Calculated properties

r2SCAN+rVV10 gives tetragonal C2H2CaO4 [P4_32_12] an avg. Bader charge (Ca) of 1.68 e, an avg. Bader charge (H) of 0.08 e, an avg. Bader charge (C) of 1.71 e and an avg. Bader charge (O) of -1.32 e.

r2SCAN meta-GGA gives hexagonal Y4C2SbS [P-6m2] a shortest Y–C bond length of 2.51 Å, a shortest Y–S bond length of 2.84 Å and a shortest Y–Sb bond length of 3.23 Å.

r2SCAN meta-GGA predicts that Pd4Cu5Al [P-1] has a C11 of 278 GPa, a C12 of 109 GPa, a C13 of 129 GPa, a C22 of 273 GPa, a C23 of 124 GPa and a C33 of 267 GPa.

r2SCAN meta-GGA gives orthorhombic Mn5Pd6Zn intermetallic [Immm] a Drude plasma frequency of 2.58 eV, an rms band velocity at the Fermi level of 5.39 ×10⁵ m/s, a ρλ of 42.5 ×10⁻¹⁶ Ω m², a ħω_p,min of 2.36 eV, a largest principal value of ω_p of 2.95 eV and a resistivity–mean free path product along the best axis of 32.4 ×10⁻¹⁶ Ω m².